With r2SCAN meta-GGA, we obtain for the V_Ti⁰ defect in monoclinic TiNi [P21/m, #11] (24-atom simulation cell, -1.5% equibiaxial strain parallel to (010)) a density of states within about 0.4 eV of the Fermi energy of 0.858 states/eV per atom.
Calculations on the P_C defect in cubic Si7C [P-43m, #215] (substituted fraction x = 1/4) with DFT-LDA (remark: doubtful) yield a density of states within about 0.4 eV of the Fermi energy of 0.119 states/eV per atom.
With DFT (PBEsol), we obtain for the Sb_Si defect in cubic Sn7Si [P-43m, #215] (substituted fraction x = 1/4) a density of states within about 0.4 eV of the Fermi energy of 0.136 states/eV per atom.
Calculations on the V_Ta⁰ defect (site 2 of 2) in hexagonal TaC (tantalum(IV) carbide) [P63mc, #186] (calculated in a cell of 32 atoms) with DFT (PBEsol) yield a density of states within about 0.4 eV of the Fermi energy of 0.371 states/eV per atom.
Calculations on monoclinic Ga3AsBi2 [Cm, #8] with DFT-LDA yield a density of states within about 0.4 eV of the Fermi energy of 0.096 states/eV per atom.
Calculations on the Nb_Hf⁰ defect in trigonal NbHfTiC3 [P3m1, #156] (calculated in a cell of 24 atoms) with DFT (PBEsol) yield a density of states within about 0.4 eV of the Fermi energy of 0.277 states/eV per atom.
With DFT (PBE), we obtain for trigonal WZrC [P3m1, #156] a density of states within about 0.4 eV of the Fermi energy of 0.553 states/eV per atom.
With r²SCAN+rVV10, we obtain for the As_S defect (next to 1 Mo and 2 Nb) in orthorhombic Mo2WNbS8 [Pmm2, #25] (substituted fraction x = 1/16) a density of states within about 0.4 eV of the Fermi energy of 0.294 states/eV per atom.
Calculations on InAl3 [Pmmm] with DFT (PBE) yield a density of states within about 0.4 eV of the Fermi energy of 0.421 states/eV per atom.
With DFT (PBEsol), we obtain for the (100) surface of IrPdSi2 [Pmn21] (5.3 Å film) a density of states within about 0.4 eV of the Fermi energy of 0.385 states/eV per atom.
With DFT (PBE), we obtain for Heusler FeCo2Si (remark: doubtful) a density of states within about 0.4 eV of the Fermi energy of 0.720 states/eV per atom and a spin polarization near EF of -45.06 %.
With r²SCAN+SOC, we obtain for Zr substituting for Na in NaTh3 [Pm-3m] (1 in 8) a density of states within about 0.4 eV of the Fermi energy of 1.334 states/eV per atom.
With DFT (PBEsol), we obtain for trigonal Sn6CoAu5 [P-3m1, #164] a density of states within about 0.4 eV of the Fermi energy of 0.438 states/eV per atom.
Calculations on the V_S⁰ defect in rhombohedral Cd2SSe [R-3m, #166] (calculated in a cell of 28 atoms) with PBE+D3 yield a density of states within about 0.4 eV of the Fermi energy of 0.125 states/eV per atom.
Calculations on CoFe [P21/m] with r2SCAN meta-GGA yield a density of states within about 0.4 eV of the Fermi energy of 0.550 states/eV per atom, a spin polarization near EF of -53.14 % and a largest atomic spin magnetic moment of 2.889 Bohr magnetons. Experimentally, CoFe (Pm-3m) has an ordered moment of 2.9 μB (for Fe, ordered alloy, neutron diffraction and magnetometer).
Calculations on monoclinic Au3Ni2Fe3 [P2/m, #10] with LDA (VWN) yield a density of states within about 0.4 eV of the Fermi energy of 0.945 states/eV per atom, a spin polarization near EF of -53.20 % and a largest atomic spin magnetic moment of 2.647 Bohr magnetons.